We ran r²SCAN on the neutral v_N defect (site 5 of 6) in tetragonal Sc₅Al₃N₈ (P4mm) (32 atoms/cell) (remark: doubtful: the moment doesn't fit the electron count, so bands are partly filled on this k-mesh) and found that its net magnetic moment of the simulation cell (spin only) is 0.515 μB and its highest spin moment of any atom is 0.053 μB.